Computed values

compound, space group, case, functional, remark, result
one Mn atom on free-standing graphene with a single C vacancy whose 3 rim atoms are replaced by N, -, where it lands, r2SCAN+rVV10, this method missed its lab check, magnitude of z relative to the sheet midplane 1.51 Å
TiO2 in the rutile structure, -, "(101) film strained 25% of the way to the lattice of MoO2, space group P21/c, the ideal rutile cell's axes", DFT (LDA), not checked against measurements; undoped rutile TiO2 comes out much too soft, ionic polarization calculated from formal charges 0.0 μC cm⁻²
low-density a-InGaZnO4 (ρ = 4.75 g/cm³), -, "O atom (bonded to 3 In and 1 Ga; 3.04 Å from the defect) at an O vacancy holding one H (charge -1; as H on metal; the missing O was bonded to 1 In, 1 Ga and 1 Zn; nearest metals In at 1.7 Å, Zn at 1.8 Å, Ga at 2.3 Å, In at 3.7 Å and In at 4.2 Å)", DFT (r2SCAN), "not checked against measurements; a learned potential made the glass; metals trap two of the electrons, and in HSE06 such forms are almost never as stable as charge +1; without the cell's charged background, about 0.2 eV higher per unit of positive charge; with the core hole its sign may differ", initial-state O 1s binding energy relative to the average for oxygen in the defect-free film -0.50 eV; initial-state chemical shift of the O 1s XPS binding energy from the same atom's defect-free value -0.20 eV
free-standing 2H-MoS2 monolayer with an adsorbed S atom, -, -, hybrid DFT (HSE06), "such sites, shapes and spins missed their lab check", overall spin moment when the charge is +1 1 μ_B; overall spin moment when the charge is 0 0.0 μ_B
aluminium, Fm-3m, "interstitial-substitutional O-P pair (P on the Al site), separated by 4.57 Å, 1 host atom adjacent to both, 4 Al around O, 108-site supercell", DFT (r2SCAN), -, P off-site displacement 0.24 Å
RP Ba2ZrO4, -, "(001) epilayer, biaxial strain 0%, SG P42/ncm, ideal R-P axes, a ≤ b", DFT (LDA), the same calculation in r2SCAN+rVV10 missed its lab check; functionals give different space groups; r2SCAN+rVV10 missed a lab check of how strain shifts anatase's soft mode, soft TO mode frequency for E ∥ a 100 1/cm; polar soft-mode frequency ωSM along b 100 1/cm; soft-mode frequency along the c axis 161 1/cm; proportion of the ionic dielectric response along a arising from the soft phonon 0.50; soft-mode share of the b-axis lattice permittivity 0.50; ratio of the soft-mode dielectric strength to the ionic permittivity along c 0.47
amorphous In-Ga-Zn oxide (In:Ga:Zn = 2:1:1), -, "Ga atom (neighbours O at 1.83, 1.86 and 1.95 Å; H at 1.57 Å; nearest metal In at 3.02 Å; 1.57 Å from the defect) at interstitial H (charge -1; as H on metal; nearest metals Ga at 1.6 Å, Zn at 2.4 Å, In at 2.7 Å, In at 3.3 Å and In at 3.3 Å)", LAK ΔSCF on r2SCAN geometries, "not checked against measurements; a learned potential made the glass; usually not the lowest form at this charge; without the cell's charged background, about 0.2 eV higher per unit of positive charge", Ga 2p BE shift vs. mean Ga BE of the defect-free film -0.12 eV
elemental ruthenium, P63/mmc, "migration of a substitutional Ge impurity atom into a neighboring V_Ru, jump distance 2.64 Å, fractional displacement (0.33, 0.67, 0.5)", RPBE, not checked against measurements, migration barrier 0.49 eV
amorphous SiO2 with 4.1 OH per nm², -, "reaction O-H* + HfCp(NMe2)3 → O-Hf(NMe2)3* + CpH (HfCp(NMe2)3 = (cyclopentadienyl)tris(dimethylamido)hafnium), 1.45 nm² cell", r2SCAN+rVV10, includes a surface proton's move; one patch of a glass that a learned potential made; the slab has a lower form, final-state (FS) bond length of the new Hf–O bond 2.39 Å
amorphous oxide with a metal composition of In:Ga:Zn = 1:1:2, -, "Ga atom (with a share of the trapped electrons; neighbours O at 1.87, 1.90 and 1.93 Å; nearest metal Zn at 2.53 Å; 1.55 Å from the defect) at an O vacancy (charge 0; the missing O was bonded to 1 Ga and 2 Zn; nearest metals Ga at 1.5 Å, Zn at 1.6 Å, Zn at 1.7 Å, Zn at 3.2 Å and Ga at 3.3 Å)", DFT (r2SCAN), such values missed their lab check; a learned potential made the glass, gallium-71 quadrupolar coupling C_Q -7.0 MHz; quadrupolar asymmetry parameter ηQ 0.49
wurtzite AlN with Mg on 25% of the cation sites and Ta on 12.5% of the cation sites, -, "(0001) film at -2% biaxial strain, one quasi-random Al30Mg12Ta6N48 cell, uniform polarization reversal through the layered hexagonal structure", DFT (LDA), not checked against measurements, "energy barrier to polarisation reversal, ΔEb 339.4 meV per formula unit; energy difference between the reversed and initial states at fixed dopant positions -0.8 meV per formula unit; ferroelectric polarization Ps along c, half of the total reversal 2P_s 133.9 μC cm⁻²"
the Ru adatom on Al-terminated Os2Al3-type Ru2Al3(001), -, "ideal cut, lowest-energy termination", DFT-PBEsol, not checked against measurements; uses lower magnetic states in which it wasn't relaxed, effective formation energy at 300 °C relative to the stoichiometric bulk crystal 2.32 eV
gas-phase ion-pair formation e⁻ + MnCp(OH) → Mn(OH)⁺ + Cp⁻ + e⁻, -, -, r2SCAN-D4//ωB97X-D3(BJ), not checked against measurements, thermodynamic energy threshold E_thr at 0 K 8.96 eV
gas-phase OH⁺ formation via e⁻ + InF(OH) → InF + OH⁺ + 2e⁻, -, -, ωB97M-V//ωB97X-D3(BJ), not checked against measurements, thermodynamic energy threshold E_thr at 0 K 14.46 eV
Rh(cyclo[CCHCHCHCH])(CO)2 adsorbed on Al/Rh-terminated RhAl(110), -, -, RPBE//rev-vdW-DF2, the same calculation in rev-vdW-DF2 missed its lab check, "formation energy referenced to solid Rh and gas-phase CH4, H2O and H2 10.35 eV"
osmium, P63/mmc, "unsupported (0001) film with a thickness of 4.97 nm, made, 23 monolayers, 300 K, transport along [1-100]", PBEsol on rescaled r2SCAN geometries, not checked against measurements, ballistic conductance per unit width for a Fermi level shift of -0.2 eV 75.3 G₀/nm; ballistic conductance per unit width for a Fermi level shift of -0.1 eV 74.8 G₀/nm; ballistic conductance per unit width for a Fermi level shift of +0.1 eV 77.1 G₀/nm; ballistic conductance per unit width for a Fermi level shift of +0.2 eV 76.6 G₀/nm
elemental silicon, -, "interstitial vanadium, charge 0, spin 5/2, about Td symmetry, nucleus: Si with 4 Si at 2.31 to 2.41 Å and 1 V at 2.49 Å, 2.49 Å from the atom with the most spin, mean of 4 alike", hybrid DFT (HSE06), the ground state is unsure; the isotropic part lacks core polarization, isotropic HFCC of ²⁹Si 6.43 MHz; anisotropic HF interaction constant b for ²⁹Si (defined by A∥ = a + 2b) 0.95 MHz
ScCp2Cl* + AlH(CH3)2* → ScCp2* + AlH(CH3)2Cl* on the Al/Sc-terminated Al3Sc(111) surface, -, -, optB88-vdW//rev-vdW-DF2, "the same calculation in rev-vdW-DF2 missed its lab check; the path may rise further; only an estimate, as no saddle converged; further bonds break past the saddle", activation barrier from reactants adsorbed at infinite separation 0.68 eV
the reaction Al(C2H5)3I* → Al(C2H5)3* + I* on Al-terminated θ-CuAl2(001), -, -, rev-vdW-DF2, "this method missed its lab check; only an estimate, as no saddle converged", activation energy from the adsorbed reactant 0.46 eV
copper, Fm-3m, "O atoms randomly occupying interstitial sites, 2.9 for every 100 atomic sites of the perfect crystal", DFT-PBEsol, -, typical O–O nearest-neighbor distance 4.28 Å; typical nearest-neighbor distance from O to Cu 1.95 Å; typical Cu–Cu nearest-neighbor distance 2.46 Å
amorphous In-Ga-Zn oxide (In:Ga:Zn = 2:3:1), -, "In atom (neighbours O at 2.03, 2.09, 2.11, 2.13 and 2.43 Å; nearest metal Ga at 3.14 Å; 2.42 Å from the defect) at an O vacancy (charge +1; the missing O was bonded to 2 In, 1 Ga and 1 Zn; nearest metals Zn at 1.6 Å, In at 1.9 Å, In at 2.4 Å, Ga at 2.6 Å and Ga at 3.7 Å)", HSE06 on r2SCAN geometries, a learned potential made the glass; it may ionize in a larger cell; this form is never the stable one in HSE06, s-projected atomic spin population (PAW sphere) 0.002 electrons; on-site p spin magnetisation within the PAW radius -0.001 electrons; d-orbital spin population in the atom's PAW sphere 0.000 electrons
"slab model of the orthorhombic Pbcn ZrO2 (010) surface (free-standing, 4 cation layers)", -, "indices in the a, b, c = 5.0, 5.6, 5.2 Å setting, adsorbate-free", PBEsol on r2SCAN+rVV10 geometries, not checked against measurements, energy of the uncleaved crystal above the bulk monoclinic phase (space group P21/c) 159.5 meV per cation
wurtzite GaN alloyed with Sb at 25% of the cation sites, -, "no applied stress, one SQS realization with cell contents Ga36Sb12N48", DFT (LDA), "not checked against measurements; the gap is narrow, which makes responses unsure", √(C33^D/ρ) 6.55 km s⁻¹
amorphous Ga-Zn oxide (Ga:Zn = 5:1), -, "Ga atom (neighbours O at 1.83, 1.83, 1.85 and 1.91 Å; nearest metal Ga at 2.96 Å; 3.72 Å from the defect) at an O vacancy (charge +1; the missing O was bonded to 2 Ga and 1 Zn; nearest metals Ga at 1.6 Å, Ga at 1.7 Å, Zn at 2.2 Å, Ga at 2.9 Å and Ga at 3.2 Å)", HSE06 on r2SCAN geometries, not checked against measurements; a learned potential made the glass; this method's Ga and In couplings were 30 to 70% too small in two measured radicals; the isotropic part lacks core polarization; this form is never the stable one in HSE06, isotropic ⁶⁹Ga hyperfine interaction A_iso 111 MHz; ⁶⁹Ga principal hyperfine coupling (smallest in magnitude) 108 MHz; intermediate-magnitude principal component of the gallium-69 hyperfine interaction 108 MHz; largest-magnitude principal value of the ⁶⁹Ga hyperfine tensor 117 MHz
neutral C atom interacting with a neutral Ne atom in vacuum, -, "lowest state found, impact parameter b = 0, vs. Ecm", scalar-relativistic Hartree-Fock, not checked against measurements, turning-point distance for a collision energy of 1 eV 1.750 Å; turning-point distance for a collision energy of 3 eV 1.401 Å; turning-point distance for a collision energy of 10 eV 1.046 Å; turning-point distance for a collision energy of 30 eV 0.811 Å; turning-point distance for a collision energy of 100 eV 0.595 Å; turning-point distance for a collision energy of 300 eV 0.4201 Å
reaction of [Ni(H2O)6]²⁺ with C3H10N2 in water to give [Ni(C3H10N2)(H2O)4]²⁺ and 2 H2O, -, "ligand, in any protonation state: 1,3-diaminopropane", ωB97M-V/SMD//B3LYP-D4 with 12 explicit outer waters, this method missed its lab check; the method's mean absolute error on like measurements is 1.8 log units, "log₁₀ K_bind (25 °C) 11.6; standard free energy of reaction (ΔG°_r, 25 °C) -66.4 kJ/mol"
amorphous In-Ga-Zn oxide (In:Ga:Zn = 3:2:1), -, "In atom (bonded to 5 O; 3.96 Å from the defect) at an O vacancy holding one H (charge -1; as H on metal; the missing O was bonded to 2 In, 1 Ga and 1 Zn; nearest metals Ga at 2.1 Å, In at 2.1 Å, Zn at 2.4 Å, In at 2.5 Å and In at 3.6 Å)", HSE06 on r2SCAN geometries, "such values missed their lab check, which had only other elements; a learned potential made the glass; metals trap two of the electrons, and in HSE06 such forms are almost never as stable as charge +1; includes a lasting rearrangement of the glass", ¹¹⁵In nuclear quadrupole coupling constant (C_Q) 254 MHz
H3PO4-facilitated splitting of the Si–N linkage of Si(NHSiH3)(OH)2-NHSiH3 (a molecular model of silicon nitride) by water in aqueous media, -, "plus 3 explicit H2O, etchant conc. 1 M, proceeding associatively", ωB97M-V/SMD//B3LYP-D4, this method missed its lab check; ωB97M-V's Si-N barriers are far below those from measured etch rates, "ΔE‡_elec(gas) contribution to ΔG‡ (25 °C) 36.5 kJ/mol; continuum solvation contribution to the Gibbs energy of activation at 25 °C 20.5 kJ/mol; ΔZPE‡ at 25 °C -5.3 kJ/mol; thermal enthalpy contribution to the Gibbs free energy of activation at 25 °C -2.1 kJ/mol; entropic component of the activation free energy (−TΔS, 25 °C) 3.4 kJ/mol"
TiN(001)/amorphous HfO2/TiN(001) with an excess of 5.2 O atoms nm⁻², -, O atom (bonded to 1 Ti at 1.90 Å and 2 Hf at 1.98 to 2.38 Å; 3.0 Å from the defect's centre; 2.3 Å into the amorphous HfO2 from the electrode's outer plane) at interstitial Cl (2.3 Å into the amorphous HfO2 from the electrode's outer plane) in a stack, PBEsol ΔSCF on r2SCAN geometries, "atoms' shifts narrowly missed their lab check; one small model of the interface; the stack has a lower, rebuilt form; includes a wider rearrangement of the stack; the shift's zero is unsure by a few tenths of an eV", "EB(O 1s) − ⟨EB⟩(O 1s in defect-free amorphous HfO2, 3–5.5 Å from the metal) -0.36 eV; initial-state component of the O 1s CLS vs. the mean line in defect-free a-HfO2 at 3–5.5 Å from the metal 0.15 eV; final-state contribution to the O 1s core-level shift relative to the average line 3 to 5.5 Å from the metal in defect-free amorphous HfO2 -0.51 eV"
ZB AlN containing 16.7% yttrium (cation basis), -, "no applied stress, one SQS realization with cell contents Al40Y8N48", DFT (r2SCAN), not checked against measurements, a lattice parameter 4.515 Å
cubic diindium trioxide, -, "Zn replacing In, 24d site, coordinated by 6 O at 2.19 Å on average, elemental reservoirs", rev-vdW-DF2 with HSE06 band edges, not checked against measurements, formation energy (EF = Eg/2) 2.33 eV; ground-state defect charge for EF − EV = Eg/2 0.00 e
wurtzite ZnO alloyed with Mg at 50% of the cation sites, -, "(0001) epitaxial film, biaxial strain of -3%, alloy modelled by one Zn24Mg24O48 SQS, spatially uniform P reversal passing through hexagonal BN-like layers", r2SCAN+rVV10, this method missed its lab check; real films switch at far lower fields, "ideal coercive field from the steepest point of the switching energy profile, forward 40.2 MV/cm; intrinsic coercive field for backward switching, from the steepest slope of the energy path 39.8 MV/cm"